## Cu$_3$WO$_5$ (space group Pm, monoclinic)
r²SCAN+U results
net moment: 0.00 μB per atom